4H-SiC (P63mc), S on C's site next to vanadium (V, which isn't a vacancy) on Si's site, 4H polytype, charge 0, spin 3/2, on the quasi-cubic site of C and the quasi-cubic site of Si, about Cs symmetry, nucleus: C with 3 Si at 1.81 to 1.83 Å and 1 V at 2.04 Å, 2.04 Å from the atom with the most spin, mean of 2 alike by r2SCAN on HSE06 geometries => net spin on the atom (in its Voronoi cell) 0.043 electrons
baddeleyite-type HfO<sub>2</sub>, defect pair of sulfur replacing oxygen and tungsten replacing hafnium, charge +1, spin 1/2, on the O site with 4 Hf at a mean 2.20 Å, about C1 symmetry, nucleus: Hf with 6 O at 2.00 to 2.36 Å and 1 S at 2.48 Å, 3.77 Å from the atom with the most spin by PBEsol on HSE06 geometries => net spin on the atom (in its Voronoi cell) 0.013 electrons